First-principles data

Ba₃Mg₅Ge₄ in P4̄3m
functional: SOGGA
remark: doubtful: it includes the strain energy of another functional's geometry
Mg₂Ge–Ba₂Ge mixing energy (Fm3̄m endmembers as reference): 71.83 meV atom⁻¹